Relaxed structures from a DFT study of an N vacancy near the interface of Al2O3 on Al0.25Ga0.75N(0001)

They can include metastable forms and reference structures, such as a clean host or a free molecule. Learned potentials proposed many of the starting structures, and made any amorphous part.

A periodic cell (Al71Ga56H4N74O79, net moment 1 μB), relaxed in r2SCAN:
284
Lattice="11.4785 0 0 -0.4415 11.47 0 -0.3357 -0.4538 23.5157" pbc="T T T"
N 3.484 0.899 0.025
N 5.557 3.191 0.037
N 2.502 4.007 0.108
N 10.928 4.802 0.115
N 7.823 5.492 0.082
N 0.792 10.1 0.068
N 0.339 1.69 0.2
N 8.7 2.41 0.166
N 4.697 6.311 0.188
N 6.908 8.602 0.189
N 6.519 0.18 0.332
N 1.718 7.091 0.275
N 10.026 7.846 0.334
N 3.936 9.343 0.257
N 9.101 10.928 0.334
Al 5.161 1.482 0.744
Ga 2.166 2.188 0.723
Ga 7.315 3.723 0.711
Ga 4.294 4.485 0.734
Ga 10.457 3.014 0.755
Ga 1.199 5.265 0.798
Ga 9.549 6.002 0.821
Ga 6.524 6.77 0.782
Al 3.47 7.587 0.838
Ga 2.556 10.638 0.769
Ga 10.944 11.346 0.81
Al 8.272 0.725 0.888
Ga 0.34 8.362 0.856
Ga 8.654 9.098 0.905
Al 5.653 9.847 0.864
N 5.167 1.428 2.703
N 2.14 2.175 2.7
N 10.494 2.973 2.708
N 7.336 3.714 2.739
N 4.25 4.542 2.673
N 6.508 6.801 2.739
N 3.375 7.582 2.726
N 2.547 10.691 2.734
N 8.235 0.683 2.764
N 1.204 5.319 2.75
N 9.578 6.009 2.777
N 0.375 8.316 2.798
N 8.712 9.092 2.82
N 5.651 9.903 2.75
N 10.94 11.376 2.753
Al 6.499 0.195 3.346
Ga 2.508 3.991 3.326
Ga 4.728 6.308 3.336
Ga 3.86 9.378 3.35
Al 3.445 0.955 3.356
Ga 0.353 1.702 3.356
Ga 8.715 2.472 3.365
Ga 5.535 3.263 3.385
Ga 10.926 4.749 3.384
Ga 7.799 5.489 3.382
Al 1.665 7.054 3.371
Ga 10.052 7.803 3.387
Ga 6.94 8.581 3.409
Ga 0.803 10.124 3.401
Ga 9.158 10.89 3.397
N 6.55 0.154 5.24
N 3.478 0.934 5.275
N 0.333 1.712 5.316
N 8.827 2.439 5.315
N 2.51 3.98 5.279
N 10.921 4.697 5.344
N 7.768 5.461 5.338
N 4.787 6.322 5.293
N 1.659 7.038 5.269
N 10.027 7.812 5.339
N 3.845 9.387 5.301
N 0.847 10.132 5.347
N 9.189 10.815 5.35
N 6.993 8.537 5.359
Ga 4.336 4.466 5.766
Ga 8.309 0.657 5.932
Ga 5.303 1.496 5.926
Ga 2.12 2.19 5.941
Ga 1.212 5.262 5.949
Ga 9.582 5.991 5.926
Al 6.524 6.776 5.91
Ga 3.421 7.581 5.913
Ga 0.346 8.326 5.935
Al 8.737 9.067 5.934
Ga 5.639 9.852 5.917
Al 2.581 10.651 5.929
Ga -0.077 -0.089 5.964
Al 10.527 2.946 5.955
Ga 7.388 3.598 5.966
N 4.302 4.463 7.753
N 6.545 6.795 7.796
N 8.762 9.086 7.83
N 2.582 10.601 7.828
N -0.044 -0.059 7.923
N 8.304 0.693 7.892
N 5.178 1.436 7.877
N 2.073 2.219 7.92
N 10.516 2.894 7.866
N 7.47 3.689 7.92
N 1.265 5.22 7.923
N 9.629 6.002 7.867
N 3.443 7.613 7.865
N 0.357 8.31 7.884
N 5.597 9.866 7.865
Ga 5.648 3.228 8.445
Ga 4.768 6.274 8.385
Ga 6.971 8.605 8.441
Ga 6.523 0.179 8.511
Ga 3.409 0.915 8.51
Al 0.349 1.68 8.545
Al 8.775 2.43 8.485
Al 2.597 3.961 8.45
Ga 10.92 4.71 8.509
Ga 7.854 5.518 8.476
Ga 1.688 7.047 8.504
Ga 10.069 7.784 8.506
Al 3.869 9.369 8.471
Ga 0.823 10.088 8.535
Ga 9.21 10.871 8.505
N 4.776 6.264 10.312
N 8.795 2.45 10.367
N 5.615 3.267 10.381
N 2.673 3.977 10.37
N 7.825 5.53 10.425
N 6.948 8.687 10.376
N 3.867 9.406 10.368
N 6.475 0.196 10.472
N 3.381 0.883 10.484
N 0.319 1.675 10.495
N 10.89 4.688 10.481
N 1.703 7.023 10.478
N 10.074 7.75 10.455
N 0.864 10.038 10.503
N 9.229 10.873 10.45
Ga 7.421 3.706 10.918
Ga 1.252 5.193 10.883
Ga 5.136 1.508 11.03
Al 4.396 4.556 10.984
Ga 6.51 6.854 10.956
Ga 3.507 7.586 10.964
Ga 8.758 9.096 11.001
Al 5.607 9.897 10.991
Ga 8.295 0.668 11.079
Ga 2.101 2.227 11.06
Al 10.476 2.922 11.053
Ga 0.351 8.251 11.144
Al 2.565 10.592 11.115
Ga -0.046 -0.191 11.185
Ga 9.553 6.003 11.178
H 8.323 0.66 12.612
O 4.754 4.763 12.743
O 1.181 4.991 12.717
O 6.605 7.33 12.724
O 5.348 9.895 12.731
O 7.35 3.361 12.754
O 3.883 7.465 12.771
O 9.075 8.953 12.824
O 4.745 2.025 12.851
O 10.422 2.974 12.878
O 2.603 10.782 12.912
O 1.883 2.429 12.983
O 9.014 6.101 13.011
O 0.243 7.875 13.048
O -0.235 10.723 12.991
Al 5.702 3.39 13.624
Al 8.163 7.638 13.556
Al 0.528 3.566 13.671
Al 5.328 8.279 13.695
Al 8.775 2.85 13.751
Al 3.995 6.022 13.802
Al 0.846 6.373 13.781
Al 4.181 10.725 13.831
Al 10.581 9.189 13.949
Al 3.327 2.172 13.986
Al 1.148 11.159 14.189
O 8.693 1.282 14.626
O -0.353 5.348 14.595
O 2.413 6.172 14.656
O 5.549 0.397 14.817
O 4.146 3.554 14.838
Al 9.344 5.701 14.799
O 6.971 8.555 14.753
O 5.107 6.766 14.919
O 4.249 9.296 14.865
O 3.098 0.701 15
O 9.611 7.599 14.988
O 0.442 0.805 15.057
O 6.685 2.914 15.09
O 9.035 3.949 15.059
O 0.756 9.653 15.125
O 9.479 10.193 15.117
Al 10.171 0.446 15.259
Al 7.047 1.088 15.437
O 0.874 3.356 15.405
O 7.53 5.85 15.524
Al 8.005 9.544 15.842
Al 6.514 7.231 16.013
Al 7.5 4.139 16.183
Al -0.108 4.744 16.332
Al 4.51 0.759 16.354
Al 2.358 6.359 16.424
O 7.268 11.011 16.412
Al 0.557 1.931 16.553
Al 4.35 3.873 16.583
Al 4.033 9.033 16.557
O 2.517 8.107 16.738
O 10.313 1.282 16.783
O 9.752 5.694 16.819
Al 0.993 9.121 16.777
O 0.741 6.15 16.877
Al 9.653 7.477 16.907
O 6.149 1.342 17.039
O 7.99 8.171 16.98
O 3.815 2.277 17.128
O 5.929 4.432 17.229
O 5.312 7.948 17.223
O 3.267 5.122 17.295
O 10.808 8.787 17.302
O 3.949 10.666 17.296
O -0.208 3.413 17.55
O 8.486 3.706 17.669
Al 7.159 0.292 17.935
O 1.513 1.327 17.993
Al 9.608 2.387 17.95
O 1.566 9.814 18.368
Al 9.073 5.253 18.556
O 8.482 1.112 18.653
Al 3.258 2.239 18.806
O 9.72 7.127 18.864
Al 5.063 7.589 18.947
Al 10.27 9.214 18.976
Al 1.516 -0.077 19.106
Al 5.883 4.552 19.051
O 5.894 10.711 19.092
O 2.095 3.597 19.212
Al 2.916 5.227 19.242
O 8.674 10.026 19.213
Al 4.077 10.578 19.216
O -0.639 10.929 19.188
Al 0.266 3.372 19.336
O 4.641 5.926 19.312
O 3.738 8.738 19.265
O 1.677 6.569 19.36
O 3.393 0.534 19.471
O 10.551 2.067 19.482
O 4.779 3.197 19.527
O 10.633 4.85 19.495
Al 1.939 8.373 19.529
Al 9.838 0.398 19.571
O 7.52 5.13 19.574
Al -0.191 6.581 19.697
Al 7.1 9.607 19.726
O 6.494 8.012 19.807
O 0.111 8.437 19.959
O 1.575 -0.336 21.026
O 6.693 1.991 21.223
O 0.526 3.531 21.216
O 3.027 5.045 21.171
O 3.975 10.541 21.196
O 9.278 0.534 21.299
O 2.039 8.595 21.35
O 3.389 2.21 21.429
Al 5.208 2.856 21.415
O 5.778 4.681 21.42
O 8.913 3.767 21.474
Al 7.573 5.047 21.515
O 10.803 6.292 21.461
O 7.22 9.681 21.498
Al 3.174 0.385 21.556
O 8.002 6.841 21.615
O 4.81 7.572 21.592
O 10.006 9.199 21.628
Al 0.462 9.523 21.632
Al 2.218 3.56 21.744
Al 10.572 4.468 21.714
Al 8.31 2.041 21.78
Al 4.454 5.824 21.837
Al 6.611 7.997 21.759
Al 3.66 8.934 21.908
Al 9.614 7.46 22.023
Al 8.732 10.399 22.031
H -0.003 1.214 22.694
H 6.202 -0.283 22.821
H 1.345 6.662 22.77

A periodic cell (Al71Ga56H4N74O79, charge +1), relaxed in r2SCAN:
284
Lattice="11.4785 0 0 -0.4415 11.47 0 -0.3357 -0.4538 23.5157" pbc="T T T"
N 3.487 0.886 0.022
N 5.574 3.177 0.071
N 2.526 4 0.128
N 10.943 4.796 0.112
N 7.838 5.493 0.082
N 0.797 10.091 0.064
N 0.35 1.683 0.197
N 8.716 2.401 0.159
N 4.706 6.288 0.214
N 6.916 8.593 0.191
N 6.529 0.164 0.324
N 1.73 7.081 0.28
N 10.035 7.843 0.331
N 3.943 9.328 0.258
N 9.108 10.922 0.331
Al 5.168 1.456 0.715
Ga 2.175 2.178 0.716
Ga 10.471 3.009 0.743
Ga 7.343 3.719 0.676
Ga 4.315 4.465 0.76
Ga 1.212 5.255 0.798
Ga 9.568 6 0.807
Ga 6.535 6.765 0.78
Al 3.48 7.575 0.843
Ga 0.349 8.353 0.848
Ga 2.559 10.621 0.755
Ga 10.951 11.338 0.801
Al 8.28 0.718 0.878
Ga 8.662 9.092 0.897
Al 5.66 9.834 0.859
N 5.164 1.395 2.69
N 2.144 2.168 2.699
N 10.507 2.97 2.704
N 7.386 3.724 2.719
N 6.516 6.801 2.741
N 3.392 7.558 2.736
N 2.547 10.669 2.724
N 10.943 11.371 2.748
N 8.235 0.683 2.761
N 4.309 4.488 2.751
N 1.234 5.302 2.758
N 9.605 6.011 2.768
N 0.388 8.305 2.794
N 8.719 9.09 2.817
N 5.654 9.897 2.751
Al 6.504 0.181 3.338
Al 3.426 0.93 3.333
Ga 0.356 1.695 3.348
Ga 8.736 2.467 3.349
Ga 5.627 3.189 3.258
Ga 2.529 3.971 3.337
Ga 4.749 6.293 3.348
Ga 3.863 9.364 3.343
Ga 10.944 4.746 3.376
Ga 7.828 5.512 3.354
Al 1.675 7.044 3.372
Ga 10.064 7.807 3.378
Ga 6.948 8.584 3.402
Ga 0.801 10.114 3.392
Ga 9.161 10.889 3.388
N 6.516 0.202 5.24
N 3.41 0.908 5.253
N 0.305 1.721 5.31
N 8.768 2.477 5.313
N 2.554 3.966 5.293
N 10.93 4.702 5.34
N 7.798 5.537 5.312
N 4.8 6.296 5.308
N 1.664 7.032 5.272
N 10.029 7.835 5.332
N 3.839 9.383 5.298
N 0.826 10.129 5.341
N 9.167 10.839 5.343
N 6.982 8.566 5.356
Ga 8.288 0.675 5.933
Ga 5.17 1.434 5.899
Ga 7.44 3.743 5.929
Ga 4.31 4.508 5.89
Ga 9.614 6.026 5.924
Al 6.528 6.811 5.915
Ga 3.42 7.579 5.919
Ga 0.344 8.327 5.937
Al 8.732 9.086 5.932
Ga 5.626 9.868 5.918
Al 2.55 10.627 5.927
Ga 11.386 -0.085 5.963
Ga 2.086 2.187 5.95
Al 10.506 2.959 5.953
Ga 1.221 5.258 5.955
N 5.164 1.46 7.835
N 4.28 4.487 7.816
N 6.535 6.81 7.796
N 8.755 9.097 7.825
N 2.571 10.609 7.823
N -0.057 -0.051 7.918
N 8.287 0.705 7.884
N 2.056 2.227 7.92
N 10.497 2.904 7.858
N 7.432 3.698 7.861
N 1.256 5.224 7.923
N 9.618 6.009 7.862
N 3.436 7.621 7.865
N 0.35 8.315 7.883
N 5.585 9.88 7.86
Ga 4.764 6.305 8.417
Ga 6.966 8.623 8.446
Ga 6.507 0.192 8.503
Ga 3.391 0.922 8.513
Al 0.329 1.686 8.549
Al 8.754 2.442 8.469
Ga 5.63 3.237 8.457
Al 2.57 3.965 8.481
Ga 10.909 4.719 8.512
Ga 7.842 5.534 8.475
Ga 1.68 7.054 8.512
Ga 10.06 7.794 8.511
Al 3.857 9.379 8.475
Ga 0.808 10.094 8.54
Ga 9.198 10.88 8.508
N 8.778 2.468 10.347
N 4.769 6.276 10.33
N 5.607 3.271 10.379
N 2.659 3.98 10.385
N 7.814 5.535 10.416
N 6.939 8.698 10.376
N 3.857 9.414 10.366
N 9.214 10.884 10.45
N 6.458 0.208 10.457
N 3.371 0.892 10.476
N 0.305 1.682 10.493
N 10.88 4.696 10.478
N 1.696 7.03 10.479
N 10.063 7.759 10.454
N 0.851 10.046 10.501
Ga 7.41 3.716 10.929
Ga 1.24 5.202 10.894
Ga 5.125 1.514 11.039
Al 4.385 4.563 10.994
Ga 6.504 6.865 10.965
Ga 3.496 7.598 10.978
Ga 8.749 9.107 11.009
Al 5.595 9.908 10.994
Ga 8.279 0.683 11.069
Ga 2.086 2.23 11.072
Al 10.461 2.93 11.052
Al 2.554 10.598 11.114
Ga -0.059 -0.184 11.193
Ga 9.545 6.01 11.18
Ga 0.341 8.258 11.151
H 8.299 0.685 12.602
O 4.751 4.767 12.748
O 1.174 4.995 12.72
O 6.604 7.342 12.727
O 5.339 9.908 12.731
O 4.737 2.027 12.849
O 7.343 3.365 12.755
O 3.879 7.476 12.777
O 9.072 8.956 12.826
O 10.41 2.978 12.873
O 2.593 10.784 12.905
O 1.873 2.429 12.987
O 9.008 6.103 13.006
O 0.239 7.874 13.046
O -0.243 10.726 12.992
Al 5.696 3.389 13.632
Al 8.162 7.642 13.563
Al 0.515 3.573 13.677
Al 5.327 8.293 13.701
Al 8.766 2.848 13.757
Al 3.995 6.031 13.806
Al 0.845 6.376 13.788
Al 4.168 10.738 13.837
Al 3.32 2.17 13.99
Al 10.578 9.188 13.956
Al 1.145 11.154 14.19
O 8.697 1.276 14.623
O -0.355 5.343 14.594
O 2.412 6.171 14.658
O 5.555 0.4 14.818
O 4.148 3.547 14.837
Al 9.343 5.699 14.797
O 6.971 8.56 14.758
O 5.108 6.773 14.92
O 4.245 9.305 14.867
O 3.108 0.686 14.991
O 9.612 7.596 14.985
O 0.447 0.8 15.067
O 6.695 2.912 15.087
O 9.038 3.948 15.061
O 0.754 9.645 15.121
O 9.48 10.19 15.123
Al 10.174 0.443 15.265
Al 7.054 1.085 15.442
O 0.871 3.353 15.407
O 7.532 5.85 15.518
Al 8.005 9.545 15.85
Al 6.516 7.232 16.014
Al 7.505 4.139 16.182
Al -0.108 4.742 16.336
Al 4.521 0.756 16.355
Al 2.359 6.356 16.427
O 7.273 11.014 16.42
Al 0.558 1.93 16.558
Al 4.349 3.871 16.581
Al 4.035 9.033 16.558
O 2.521 8.105 16.741
O 10.315 1.282 16.788
O 9.753 5.69 16.82
Al 0.995 9.116 16.776
O 0.741 6.151 16.876
Al 9.656 7.473 16.907
O 6.154 1.345 17.042
O 7.994 8.167 16.983
O 3.816 2.272 17.12
O 5.931 4.431 17.219
O 5.315 7.949 17.225
O 3.267 5.117 17.296
O 10.811 8.781 17.303
O 3.955 10.665 17.301
O -0.202 3.413 17.557
O 8.487 3.705 17.672
Al 7.161 0.295 17.942
O 1.522 1.33 18.001
Al 9.61 2.386 17.957
O 1.572 9.811 18.368
Al 9.078 5.25 18.559
O 8.484 1.113 18.663
Al 3.246 2.229 18.791
O 9.725 7.117 18.869
Al 5.066 7.582 18.945
Al 5.887 4.548 19.035
Al 10.274 9.21 18.975
Al 1.518 -0.084 19.107
O 5.899 10.71 19.096
O 2.103 3.592 19.22
Al 2.922 5.223 19.244
O 8.679 10.021 19.219
Al 4.083 10.572 19.217
O -0.634 10.925 19.183
Al 0.276 3.364 19.341
O 4.647 5.918 19.311
O 3.744 8.732 19.274
O 1.683 6.563 19.362
O 3.399 0.531 19.481
O 10.557 2.062 19.488
O 4.786 3.191 19.521
O 10.637 4.84 19.512
Al 1.945 8.367 19.527
Al 9.844 0.393 19.569
O 7.519 5.124 19.576
Al -0.183 6.577 19.698
Al 7.103 9.603 19.726
O 6.492 8.008 19.812
O 0.116 8.434 19.958
O 1.578 -0.343 21.026
O 6.697 1.982 21.236
O 0.54 3.52 21.228
O 3.035 5.04 21.181
O 3.982 10.531 21.201
O 9.287 0.527 21.299
O 3.407 2.207 21.444
Al 5.212 2.852 21.382
O 5.783 4.668 21.437
O 2.043 8.585 21.352
Al 3.181 0.377 21.543
O 8.919 3.763 21.477
Al 7.578 5.042 21.503
O 10.816 6.29 21.465
O 7.223 9.674 21.502
O 8.009 6.835 21.614
O 4.817 7.553 21.608
O 10.013 9.193 21.628
Al 0.466 9.515 21.624
Al 10.582 4.464 21.7
Al 8.322 2.033 21.768
Al 2.233 3.554 21.752
Al 6.617 7.989 21.754
Al 4.461 5.809 21.853
Al 3.665 8.92 21.902
Al 9.621 7.456 22.016
Al 8.738 10.392 22.025
H 0.008 1.207 22.69
H 6.22 -0.308 22.813
H 1.359 6.651 22.774

A periodic cell (Al71Ga56H4N74O79, charge +2, net moment 1 μB), relaxed in r2SCAN:
284
Lattice="11.4785 0 0 -0.4415 11.47 0 -0.3357 -0.4538 23.5157" pbc="T T T"
N 3.488 0.886 0.009
N 2.521 3.998 0.112
N 10.935 4.789 0.103
N 7.84 5.501 0.066
N 0.794 10.09 0.059
N 0.362 1.679 0.199
N 8.728 2.39 0.156
N 4.703 6.301 0.2
N 6.919 8.583 0.189
N 6.54 0.141 0.321
N 1.728 7.079 0.276
N 10.034 7.845 0.321
N 3.945 9.333 0.252
N 9.111 10.921 0.333
N 5.599 3.163 0.617
Ga 2.183 2.176 0.724
Ga 10.485 2.999 0.745
Ga 7.433 3.739 0.702
Al 5.157 1.367 0.756
Ga 4.259 4.524 0.777
Ga 1.2 5.255 0.793
Ga 9.573 6.008 0.803
Ga 6.536 6.762 0.783
Al 3.475 7.585 0.841
Ga 0.346 8.352 0.843
Ga 2.552 10.616 0.751
Ga 10.952 11.335 0.804
Al 8.281 0.711 0.888
Ga 8.664 9.091 0.897
Al 5.666 9.817 0.865
N 5.149 1.301 2.726
N 2.157 2.164 2.707
N 10.519 2.961 2.708
Ga 5.631 3.174 2.708
N 6.517 6.788 2.746
N 3.392 7.561 2.735
N 2.537 10.661 2.722
N 8.233 0.679 2.772
N 7.46 3.736 2.756
N 4.267 4.527 2.785
N 1.227 5.298 2.755
N 9.608 6.014 2.766
N 0.388 8.3 2.789
N 8.721 9.086 2.818
N 5.661 9.877 2.758
N 10.943 11.367 2.751
Ga 3.861 9.364 3.341
Al 6.509 0.159 3.36
Al 3.423 0.913 3.351
Ga 0.365 1.688 3.351
Ga 8.752 2.456 3.369
Ga 2.522 3.969 3.351
Ga 10.941 4.742 3.373
Ga 7.836 5.513 3.37
Ga 4.747 6.299 3.361
Al 1.675 7.04 3.368
Ga 10.068 7.805 3.376
Ga 6.953 8.571 3.404
Ga 0.797 10.105 3.391
Ga 9.163 10.883 3.392
N 6.53 0.182 5.262
N 3.395 0.894 5.272
N 0.316 1.713 5.315
N 8.79 2.46 5.332
N 2.535 3.961 5.309
N 10.923 4.697 5.343
N 7.807 5.548 5.328
N 4.8 6.318 5.323
N 1.663 7.029 5.272
N 10.032 7.836 5.332
N 3.839 9.389 5.301
N 0.82 10.12 5.341
N 9.169 10.835 5.348
N 6.99 8.555 5.36
Ga 4.21 4.609 5.941
Ga 9.631 6.04 5.937
Al 6.532 6.812 5.935
Ga 3.408 7.599 5.929
Ga 0.343 8.324 5.942
Al 8.736 9.083 5.939
Ga 5.633 9.837 5.932
Al 2.533 10.608 5.94
Ga 11.386 -0.091 5.97
Ga 8.299 0.663 5.958
Ga 5.138 1.279 5.964
Ga 2.083 2.182 5.974
Al 10.53 2.949 5.966
Ga 7.574 3.777 5.983
Ga 1.2 5.265 5.967
N 4.274 4.494 7.838
N 6.538 6.809 7.81
N 8.757 9.095 7.832
N 2.569 10.605 7.831
N -0.055 -0.054 7.924
N 8.292 0.7 7.901
N 5.164 1.446 7.861
N 2.058 2.224 7.936
N 10.504 2.901 7.869
N 7.448 3.698 7.884
N 1.255 5.223 7.931
N 9.623 6.009 7.871
N 3.433 7.622 7.871
N 0.351 8.312 7.886
N 5.587 9.874 7.87
Ga 5.634 3.236 8.45
Ga 4.767 6.319 8.437
Ga 6.52 0.179 8.529
Ga 3.38 0.914 8.537
Al 8.767 2.43 8.492
Al 2.562 3.962 8.502
Ga 10.91 4.717 8.527
Ga 7.849 5.545 8.498
Ga 1.678 7.054 8.524
Ga 10.063 7.795 8.523
Ga 6.972 8.622 8.463
Al 3.857 9.377 8.488
Ga 9.204 10.873 8.522
Al 0.33 1.68 8.564
Ga 0.805 10.089 8.551
N 4.769 6.28 10.339
N 8.784 2.463 10.361
N 5.611 3.27 10.37
N 2.66 3.978 10.396
N 7.817 5.536 10.429
N 6.94 8.696 10.387
N 3.857 9.411 10.373
N 6.462 0.204 10.473
N 3.372 0.889 10.489
N 0.307 1.679 10.502
N 10.883 4.696 10.487
N 1.696 7.03 10.486
N 10.065 7.761 10.46
N 0.85 10.044 10.506
N 9.216 10.881 10.46
Ga 7.414 3.715 10.928
Ga 1.242 5.203 10.904
Ga 5.128 1.513 11.041
Al 4.39 4.563 10.992
Ga 6.504 6.863 10.979
Ga 3.494 7.598 10.991
Ga 8.75 9.105 11.021
Al 5.596 9.903 11.006
Ga 8.284 0.678 11.086
Ga 2.085 2.228 11.082
Al 10.467 2.929 11.06
Al 2.553 10.592 11.119
Ga -0.059 -0.187 11.204
Ga 9.55 6.013 11.188
Ga 0.342 8.258 11.159
H 8.3 0.678 12.617
O 4.772 4.777 12.736
O 1.187 4.998 12.727
O 6.597 7.34 12.737
O 5.332 9.904 12.738
O 4.74 2.032 12.843
O 7.35 3.365 12.75
O 3.873 7.471 12.787
O 9.066 8.955 12.836
O 10.418 2.981 12.877
O 2.584 10.772 12.903
O 1.87 2.429 12.992
O 9.015 6.112 13.005
O 0.243 7.878 13.049
O -0.249 10.724 12.999
Al 5.702 3.397 13.618
Al 8.152 7.641 13.572
Al 8.775 2.85 13.75
Al 0.52 3.579 13.679
Al 5.318 8.292 13.708
Al 3.998 6.021 13.81
Al 0.855 6.383 13.789
Al 4.157 10.737 13.835
Al 3.322 2.172 13.981
Al 10.572 9.18 13.967
Al 1.141 11.149 14.188
O 8.699 1.284 14.622
O -0.344 5.351 14.596
O 2.416 6.175 14.666
O 5.563 0.399 14.804
O 4.14 3.574 14.804
Al 9.358 5.712 14.783
O 6.964 8.568 14.761
O 5.105 6.772 14.927
O 4.234 9.307 14.869
O 3.115 0.675 14.968
O 9.049 3.957 15.05
O 9.631 7.606 14.986
O 0.442 0.798 15.071
O 6.694 2.92 15.076
O 0.752 9.647 15.128
O 9.475 10.19 15.13
Al 10.166 0.44 15.265
Al 7.054 1.095 15.432
O 0.866 3.356 15.411
O 7.553 5.876 15.477
Al 7.997 9.552 15.854
Al 6.517 7.234 16.008
Al 7.522 4.16 16.14
Al 4.529 0.748 16.325
Al -0.111 4.747 16.336
Al 2.355 6.363 16.43
O 7.271 11.025 16.419
Al 0.532 1.934 16.541
Al 4.348 3.885 16.541
Al 4.028 9.037 16.558
O 10.3 1.282 16.792
O 9.752 5.699 16.821
O 2.515 8.109 16.757
Al 0.991 9.126 16.783
O 0.741 6.146 16.893
Al 9.66 7.483 16.9
O 6.142 1.355 17.033
O 3.795 2.274 17.036
O 7.994 8.166 16.98
O 5.933 4.499 17.127
O 5.317 7.964 17.221
O 3.264 5.111 17.291
O 10.811 8.789 17.314
O 3.945 10.675 17.296
O -0.214 3.414 17.556
O 8.47 3.72 17.66
Al 7.152 0.306 17.932
O 1.52 1.321 17.982
Al 9.594 2.397 17.954
O 1.572 9.826 18.376
Al 9.074 5.266 18.55
Al 3.12 2.192 18.645
O 8.461 1.137 18.673
Al 5.896 4.629 18.91
O 9.723 7.122 18.875
Al 5.066 7.611 18.94
Al 10.261 9.209 18.985
Al 1.502 -0.089 19.124
O 5.888 10.731 19.096
O 2.093 3.581 19.203
Al 2.924 5.221 19.219
O 8.666 10.037 19.21
Al 4.071 10.59 19.205
O -0.645 10.929 19.202
O 4.797 3.246 19.342
Al 0.257 3.373 19.342
O 4.653 5.942 19.287
O 3.74 8.748 19.273
O 1.685 6.563 19.363
O 3.397 0.576 19.476
O 10.552 2.062 19.483
O 10.621 4.841 19.517
Al 1.944 8.37 19.525
Al 9.826 0.398 19.565
O 7.497 5.14 19.557
Al -0.183 6.581 19.698
Al 7.092 9.624 19.729
O 6.493 8.025 19.808
O 0.117 8.438 19.959
O 1.592 -0.321 21.028
Al 5.197 2.884 21.04
O 3.045 5.035 21.147
O 0.549 3.524 21.22
O 3.984 10.544 21.185
O 9.252 0.532 21.292
O 6.627 1.988 21.317
O 2.045 8.597 21.348
O 5.754 4.617 21.45
Al 3.208 0.399 21.539
O 3.517 2.253 21.471
O 8.895 3.753 21.461
Al 7.559 5.037 21.495
O 10.812 6.288 21.463
O 7.215 9.681 21.505
O 8 6.828 21.603
O 4.817 7.551 21.599
O 10.005 9.198 21.617
Al 0.469 9.524 21.62
Al 2.249 3.56 21.74
Al 10.572 4.459 21.689
Al 6.616 7.992 21.748
Al 8.292 2.03 21.772
Al 4.458 5.806 21.842
Al 3.67 8.929 21.892
Al 9.614 7.456 22.005
Al 8.732 10.395 22.026
H 0.023 1.203 22.693
H 6.23 -0.33 22.81
H 1.355 6.649 22.77
